2H-aluminium nitride, Co substituting for Al, net spin 3 μB at charge -1 and 2 μB at charge -2 by DD-r2SCAN (remark: such values missed their lab check) -> Franck–Condon shift d$_{FC}$ in charge state -1, from the geometry of charge state -2 0.70 eV, Huang–Rhys factor in charge state -1, starting from the geometry of charge state -2 8.5, effective harmonic phonon energy of the q = -1 potential energy curve in the -1/-2 configuration coordinate diagram 74 meV, Franck–Condon shift d$_{FC}$ in charge state -2, from the geometry of charge state -1 0.65 eV, Huang–Rhys factor in charge state -2, starting from the geometry of charge state -1 8.5, effective harmonic phonon energy of the q = -2 potential energy curve in the -1/-2 configuration coordinate diagram 67 meV